Calculated properties

Task: estimate the MACE-MPA-0 (machine-learned potential) result for Co2ZnGe (P4/mmm).
Answer: bulk modulus 181 GPa

Q: What does optB88-vdW give for Zn substituting for Cu (site 2 of 2) in CaMg6Cu6 (C2/m) (1 in 12) (remark: doubtful: it includes the strain energy of another functional's geometry)?
A: The substitution energy is -0.14 eV.

Task: estimate the PBEsol result for the (11-20) facet of Sc3HfC2S2 (P3m1, no. 156) (5.1 Å thin film) (remark: doubtful).
Answer: density of states within about 0.2 eV of the Fermi level 0.435 states/eV per atom

Task: estimate the HSE06 result for Ta substituting for Hf in Hf2CrB6 (P-31m) (1 in 6).
Answer: density of states within about 0.4 eV of the Fermi level 0.134 states/eV per atom, spin polarisation near the Fermi level 47.42 %, net spin moment of the cell 7.795 μB and largest spin moment on one atom 2.807 μB

Q: What does r2SCAN give for the (100) surface of Hg5S3Se2 (C2) (18.9 Å film) (remark: doubtful: it includes the strain energy of another functional's geometry)?
A: The surface energy is 0.28 J/m2.

Q: What does PBEsol+DMFT give for a neutral Ta vacancy (VTa) (next to 8 W) in Ta4NbW11 (P-4m2, no. 115) (supercell size: 32 atoms)?
A: The largest lasting moment of a d shell in the paramagnet is 0.000 μB and the largest instantaneous moment of a d shell is 1.708 μB.

Q: What does HSE06 give for the (100) facet of magnesium telluride (P42/mnm, no. 136) (3.9 Å thin film)?
A: The calculated band gap is 3.58 eV.
Measurements on bulk MgTe (phase not stated) find a band gap of 3.5 eV (approximate).

Q: What does BEEF-vdW give for the (101) facet of Mg2Y3 (P4/mmm, no. 123) (10.9 Å thin film) (remark: doubtful: it includes the strain energy of another functional's geometry)?
A: The surface energy is 1.05 J/m2.

Q: What does DD-r2SCANH give for Sb replacing Bi (SbBi) in GdBiO4 (C2/c, no. 15) (1 out of 4)?
A: The calculated gap between filled and empty levels is 2.382 eV, the net spin moment of the cell is 28 μB and the largest spin moment on one atom is 6.946 μB.

Q: What does PET-OMat-S (machine-learned potential) give for Hf replacing Ti (HfTi) in TiTa5 (P21/m, no. 11) (1 out of 4)?
A: The substitution energy is 0.22 eV.

Task: estimate the rev-vdW-DF2 result for a free-standing 2D crystal of ordered Sn0.625Ge0.375O (Pmm2, no. 25) (1 monolayer).
Answer: formation energy -1.32 eV/atom

Task: estimate the HSE06 result for HfPtGe (Pnma) (remark: doubtful: it includes the strain energy of another functional's geometry).
Answer: formation energy -1.08 eV/atom

Q: What does r2SCAN+rVV10 give for Ta7Mo (I4/mmm, no. 139)?
A: The volume is 17.5 Å³/atom.

Q: What does optB86b-vdW give for Bi replacing Hg (BiHg) (site 2 of 3) in ordered Hg0.6Zn0.4Se (Cm, no. 8) (1 out of 9) (remark: doubtful: it includes the strain energy of another functional's geometry)?
A: The substitution energy is -0.04 eV.

Q: What does PBEsol give for the (110) facet of TiNbVIr (F-43m, no. 216) (8.7 Å thin film)?
A: The density of states within about 0.2 eV of the Fermi level is 1.073 states/eV per atom.

Q: What does r2SCAN+D3(BJ) give for a sheet of HfPt3Se8 (C2/m) (1 layer)?
A: The cleavage energy is 0.36 J/m2.

Q: What does WC give for the (001) facet of PtCu (I41/amd, no. 141) (15.2 Å thin film)?
A: The density of states within about 0.2 eV of the Fermi level is 1.066 states/eV per atom.

Q: What does PBEsol give for a neutral Fe vacancy (VFe) in Ba3CaFe2O9 (P-3m1, no. 164) (supercell size: 30 atoms)?
A: The net spin moment of the cell is 2 μB and the largest spin moment on one atom is 2.131 μB.

Q: What does HSE06@PBE give for the (010) facet of LiC2HO2 (P-1, no. 2) (9.4 Å thin film)?
A: The electron affinity is 2.79 eV.

Q: What does r2SCAN give for a (101) film of Sr2Ag2In (about 9 Å thick (on the ordered crystal's own axes))?
A: The work function is 2.61 eV.

Task: estimate the SCAN+rVV10 result for a sheet of PdSeICl (P-1) (2 layers) (remark: doubtful: the cells may differ in a second way, such as a distortion that only some of them made, so their differences needn't come from the stated change).
Answer: electron affinity 4.82 eV

Task: estimate the r2SCAN result for the (100) facet of IrIn (C2/m, no. 12) (17.4 Å thin film) (remark: doubtful: the cells may differ in a second way, such as a distortion that only some of them made, so their differences needn't come from the stated change).
Answer: surface energy 1.87 J/m2

Q: What does LDA give for Sc replacing Hf (ScHf) in hafnium germanate (P4/nbm, no. 125) (1 out of 8)?
A: The calculated widest gap near the Fermi level is 3.800 eV and the calculated gap between filled and empty levels is 0.000 eV.

Task: estimate the LDA result for ordered MgSe0.5Te0.5 (P3m1, no. 156).
Answer: calculated band gap 1.59 eV